First-principles data

With transition-state theory on optB88-vdW//r²SCAN+rVV10 (no better than guessing on published processes), we obtain for the initial uptake of (1-ethyl-1,4-cyclohexadiene)(ethylbenzene)ruthenium after the inhibitor acetylacetone (enol) (100 Pa; a layer with a one-molecule gap in each cell wherever it stays) on bare (100) face of TiN vs. amorphous SiO2 with 4.1 OH per nm² (precursor at 10 Pa) (remark: r2SCAN+rVV10 missed its lab check on sticking probabilities; first steps on ideal surfaces, not a film's selectivity; one patch of a glass that a learned potential made; the reference surface relaxed to a lower form; the slab has a lower form; this approach missed its lab check on selectivity; uptake on SiO2 is rough; uptake on TiN(100) is rough) a log10 of the uptake rate ratio, TiN(100) versus SiO2, 150 °C of -21.4.